Calculated properties

| compound | case | functional | remark | ²⁵Mg HFC principal component A_ii (smallest in magnitude) [MHz] | principal value of A(²⁵Mg) with the second-largest magnitude [MHz] | principal value of A(²⁵Mg) with the greatest magnitude [MHz] |
|---|---|---|---|---|---|---|
| B1 MgO | gallium–nitrogen complex (Ga_Mg–N_O), charge -1, spin 1/2, about C4v symmetry, nucleus: Mg with 6 O at 2.02 to 2.11 Å, 4.24 Å from the atom with the most spin, mean of 4 alike | hybrid DFT (HSE06) | this charge is never the stable one; the isotropic part lacks core polarization | -6.23 | -6.24 | -7.06 |